Computed values

With r2SCAN meta-GGA, we obtain for ZnSnP4O12 (C2/c) a formation energy from the elements of -2.10 eV per atom.

With DFT (PBEsol), we obtain for Zr2InN (P63/mmc) a mean atomic volume of 17.0 A^3/atom.

Calculations on BaBe(AsO4)F (Cc) with r2SCAN+rVV10 yield a net magnetic moment μ of 0.00 μ_B/atom.

With r2SCAN+rVV10, we obtain for PtIn17Se27 (R3) a net magnetic moment μ of 0.00 μ_B/atom.

Calculations on Ta3Si2 (P4/mbm) with r2SCAN meta-GGA yield a net magnetic moment μ of 0.00 μ_B/atom.

With r2SCAN+rVV10, we obtain for La3NbSb5 (P63/mcm) a bulk modulus B_0 of 69 GPa.

With r2SCAN meta-GGA, we obtain for the (11-20) surface of HoSc2Fe9 (R-3m) a surface formation energy of 2.05 J m⁻².

With r2SCAN+rVV10, without spin-orbit coupling, over all directions, we obtain for CdAu2SnTe2Se2 (C2) a conduction-band effective mass of 0.60 m0.